DFT results

* Si(110) slab with H atoms on the remaining surface sites, band of the antisymmetric deformation of SiH3 bonded to Si (2 modes per cell) at the reacting site after the step SiH3Cl(g) → SiH3* + Cl* (at two bonded surface atoms (bare Si and bare Si)), cell area 1.3 nm²: r²SCAN+rVV10 (remark: not checked against measurements; this method's intensities are noisy on Si and Ge, and weak ones by twofold or more; the product may have lower forms) IR band intensity per simulation cell (electric field along the surface normal) 2.1 km/mol